First-principles data

## Sr₃Al₂P₄ in No. 15, vanadium replacing Al
r2SCAN, against HSE06's band edges results
defect's donor level, below the conduction-band bottom: 1.31 eV
defect's acceptor level, above the valence-band top: 1.54 eV
defect's deepest level, from the nearer band edge: 0.67 eV